Calculations on a Zn atom (bonded to 4 O at 1.93 to 2.01 Å) in low-density a-InGaZnO₄ model with ρ = 5.53 g·cm⁻³ (pristine structure from quench run 4) with r²SCAN (remark: such values missed their lab check; a learned potential made the glass) yield a quadrupole coupling C_Q of ⁶⁷Zn of -17.3 MHz and a field-gradient asymmetry η of 0.79.